With HISS, we obtain for V_O with 2 N substituting for 2 adjacent O, near the amorphous HfO2/amorphous In3GaZn2O8 interface (0.1 Å from interface 1 on the amorphous HfO2 side) (remark: one site in one model; a metastable level in HSE06; the glass itself may hold the carrier; the defect moves or rebonds away from this site; a nearby site is lower; a lower state of another sort isn't counted; includes a wider rearrangement of the stack; the same calculation in HSE06 missed its lab check) a trap energy ET − EV for the +3/+2 transition, with respect to the a-In3GaZn2O8 valence band of 2.89 eV.